Calculated properties

r2SCAN+rVV10 gives a Ba₂YGaTe₅(0 1 0) slab [Cmc2₁] (YTe termination above Te) an E_surf of 0.51 J/m^2.
DFT-r2SCAN predicts that a ZrHg₃(1 0 0) slab [Pm3̄m] (half a layer of Hg termination above ZrHg) has a change in distance of the outermost Hg atoms from the slab midplane on relaxation of -0.02 Å.
r2SCAN with HSE06 band edges predicts that C on O's site in beta-Sr2SiO4 [P21/c] (site 4e at 0.35 0.23 0.82) (remark: further charges may be stable) has a (-1/-2) thermodynamic transition level above the valence band edge of 4.64 eV and a (-1/-2) thermodynamic transition level below the conduction band edge of 1.69 eV.
DFT-r2SCAN gives a Sc₃AgAl₃Si₂(112̄0) slab [P6̄2m] (2 Sc termination above Al) a work function φ of 3.47 eV.
DFT-r2SCAN gives a dilute S solute in Ni4GeSi3 [P21/m] (remark: it replaces Ge) a ΔH_sol at saturation of 1.48 eV and a solute misfit volume of -0.7 Å³ per solute atom.
r2SCAN+rVV10 gives Tl₄BiBr₇ [C2/m] a calculated smallest same-k valence-to-conduction gap with SOC of 1.21 eV.
r2SCAN with HSE06 band edges predicts that substitutional chlorine on the sulfur site (Cl_S) in SrS₃ [P4̄2₁m] (4e (0.18, 0.68, 0.47)) has a number of unpaired electrons in the +1 charge state of 0.00, a number of unpaired electrons in the 0 charge state of 1 and a number of unpaired electrons in the -1 charge state of 0.00.
DFT-r2SCAN predicts that Ag migration by the interstitial mechanism in LaAlO3 (rhombohedral, charge +1) (remark: this method missed its lab check) has a three-dimensional diffusion barrier of 1.25 eV.
DFT-r2SCAN gives the fluorine–nitrogen complex (F_O–N_O) in monoclinic ZrO₂ (remark: F_O–N_O(+5) may not be converged) an Eb (isolated defects minus complex) for F_O⁺¹ + N_O⁺⁴ → (F_O–N_O)⁺⁵ of -0.53 eV.
r2SCAN+rVV10 predicts that a Mg₃CdTe₄(0 0 1) slab [P4̄m2] (half a layer of Cd termination above Te) has a change in distance of the outermost Cd atoms from the slab midplane on relaxation of -1.49 Å.
r2SCAN with HSE06 band edges gives substitutional oxygen on the phosphorus site (O_P) in Sr₃P₁₄ [P2₁/c] (Wyckoff position 4e (0.25, 0.0, 0.68), at the chemical potential limit most favorable to the defect) a formation energy with the Fermi level at midgap of 2.40 eV.
DFT-r2SCAN gives a MgCu₄In(1 1 1) slab [F4̄3m] (Mg termination above Cu) a work function φ of 3.93 eV.